Formula, Symmetry, Method, Remark, ΔH_mix relative to As₂SSeBr₂ (P21/m) and As₂SSeCl₂ (P21/m) [meV per atom]
As4S2Se2BrCl3, Pm, DFT (LDA), doubtful: it includes the strain energy of another functional's geometry, 0.530